## tetragonal SrAgCuSi2 in I-4m2, #119
SevenNet-l3i5 (machine-learned potential) results
V/N: 19 Å^3/atom

## rhombohedral ordered In0.5Al0.5Sb in R3m, #160, -1.5% isotropic strain within the (0001) plane
GLLB-SC results
calculated band gap E_g: 1.0 eV

## trigonal Al6P3AsSb2 in P3m1, #156, under uniaxial strain of +1% in the [0001] direction, other dimensions fixed
r²SCAN results
mean nearest-neighbour distance: 2.459 Å
shortest center-to-vertex distance in the Sb coordination polyhedron: 2.578 Å
distance from Sb to its farthest first-shell neighbor: 2.683 Å

## tetragonal Sb3S2 in I4/mmm, #139
HSE results
N(E) within ~0.2 eV of E_F: 0.269 states/eV per atom

## rhombohedral K2BaMoWO8 in R3m, #160
r²SCAN-L results
remark: doubtful
m_h* (harmonic average over directions): 4.073 m_e

## Sc2S in P4/nmm
GGA-PBEsol results
min. optical phonon freq. at Γ (imag. as negative): 96.64 cm-1

## tetragonal FeAs2 (iron diarsenide) in I4/mcm, #140
r²SCAN results
remark: without LO-TO splitting
highest Γ-point phonon frequency: 241 cm-1

## Ca2PtAu3 in R-3m
r²SCAN results
ρ × λ parallel to the c axis: 20.35 10⁻¹⁶ Ω m²

## monoclinic ordered BeSnP0.5As1.5 in C2, #5, -1.5% isotropic strain within the (001) plane
HSE results
distance from Be to its farthest first-shell neighbor: 2.270 Å
strain perpendicular to the (001) plane: 0.973 %

## rhombohedral ordered ZrPtGe0.5Si0.5 in R3m, #160
GGA-PBEsol results
conduction-band effective mass: 1.13 m_e

## trigonal TlCdRhCl6 in P312, #149, +0.5% isotropic strain within the (10-10) plane
HSE results
lattice parameter c: 7.143 Å
ρ: 3.960 g/cc
mean nearest-neighbour distance: 2.478 Å
shortest center-to-vertex distance in the Tl coordination polyhedron: 3.252 Å
distance from Tl to its farthest first-shell neighbor: 3.271 Å
strain perpendicular to the (10-10) plane: -0.422 %

## trigonal ScInAl2O6 in P-3m1, #164, pressure: 12 GPa
DD-RSH-CAM results
calculated band gap E_g: 6.6 eV

## Y2PtSi in Amm2
GGA-PBEsol results
electrical resistivity at 300 K: 55 uOhm cm

## BeHgGeTe4 in I-4
GGA-PBEsol results
remark: without LO-TO splitting
highest Γ-point phonon frequency: 453 cm-1

## rhombohedral B5P2AsSb2 in R3m, #160
r²SCAN results
remark: without LO-TO splitting
highest Γ-point phonon frequency: 785 cm-1

## rhombohedral MgTiN2 in R-3m, #166, pressure: 3 GPa
B3PW91 results
calculated band gap E_g: 1.7 eV

## tetragonal YCu5Sb in P4/mmm, #123
GGA-PBEsol results
min. optical phonon freq. at Γ (imag. as negative): -50.93 cm-1

## TiSiC2 in R3m
SevenNet-l3i5 (machine-learned potential) results
B_0: 156 GPa

## D019 Ni3In, +4.5% isotropic strain within the (11-20) plane
HSE results
remark: doubtful
V/N: 14 Å^3/atom

## Bi2SiO5 in Cmc21, -0.5% biaxial strain in the (100) plane
HISS results
calculated direct band gap: 4.688 eV

## In3GaSe2S2 in R3m, +3% uniaxial strain along [11-20], other dimensions held
r²SCAN+D3(BJ) results
min. optical phonon freq. at Γ (imag. as negative): 17.88 cm-1

## cubic Hf3Au in Pm-3n, #223
PET-OMat-S (machine-learned potential) results
V/N: 20 Å^3/atom

## LiSnBr3 in P21/m, +3.38% shear strain between [100] and [010]
r²SCAN results
min. optical phonon freq. at Γ (imag. as negative): 26.25 cm-1
mean clamped-ion dielectric constant: 3.850
direction-averaged n(0): 1.962

## tetragonal TiPtCu2 in P4/mmm, #123, lattice fixed to that of HfPtCu2
GGA-PBEsol results
remark: without LO-TO splitting
highest Γ-point phonon frequency: 205 cm-1

## orthorhombic ordered Ta0.25Nb0.75Ru in Imm2, #44
PET-OMAD-S (machine-learned potential) results
V/N: 15 Å^3/atom

## cubic KTlGeCl6 in F-43m, #216
r²SCAN results
formation energy per atom: -1.4 eV/atom

## orthorhombic ordered In0.5Al0.5As0.75Sb0.25 in Pmm2, #25
GGA-PBEsol results
conduction-band effective mass: 0.04 m_e

## tetragonal V2Pd3 in I4/mmm, #139
HSE results
N(E) within ~0.2 eV of E_F: 0.616 states/eV per atom

## tetragonal AuCu2SbS4 in I-42m, #121, +2% [001] uniaxial strain
PBEsol+D3 results
calculated band gap E_g: 0.0 eV

## Na2Ga2O2SSe in Pm, -2% biaxial strain in the (001) plane
r²SCAN results
remark: without LO-TO splitting
highest Γ-point phonon frequency: 723 cm-1

## Ba2ScHfO6 in Fm-3m
HISS results
calculated band gap E_g: 0.0 eV

## monoclinic Cd6Te5Se in Cm, #8
HISS results
calculated band gap E_g: 1.7 eV